First-principles data

Within HSE06, the (Va_O–Al_Zr) defect complex in ordered Hf0.5Zr0.5O2 (Pc, monoclinic) (polar orthorhombic phase, Hf and Zr in alternate (001) planes, charge 0, spin 1/2, on the O site with 2 Hf and 2 Zr at a mean 2.19 Å, about C1 symmetry, nucleus: O with 2 Hf at 2.14 to 2.23 Å and 2 Zr at 2.16 to 2.24 Å, 2.24 Å from the atom with the most spin) is found to have a PAW-sphere p spin population of the atom of 0.010 electrons. Ca on Hf's site in monoclinic HfO2 (P21/c) (charge -1, spin 1/2, about C1 symmetry, nucleus: O with 3 Hf at 2.04 to 2.16 Å, 2.65 Å from the atom with the most spin) was studied in HSE06 (remark: this charge is never the stable one), where its PAW-sphere p spin population of the atom equals 0.066 electrons. Ag_Al in 2H-AlN (charge +1, spin 3/2, about C3v symmetry, nucleus: N with 3 Al at 1.89 Å and 1 Ag at 2.13 Å, 2.13 Å from the atom with the most spin) was studied in HSE06, where its PAW-sphere p spin population of the atom equals 0.314 electrons. The (Mg_Ga–Mg_Ga) defect complex in wurtzite GaN (P6_3mc, hexagonal) (charge -1, spin 1/2, about Cs symmetry, nucleus: N with 2 Ga at 1.93 Å and 2 Mg at 2.10 to 2.14 Å, with the most spin) was studied in HSE06, where its PAW-sphere p spin population of the atom equals 0.469 electrons.